Simulation summary

The (101) surface of BaSrZrTiN4 (P4mm) was studied in DFT (r2SCAN), where its surface energy per unit area equals 1.24 J/m².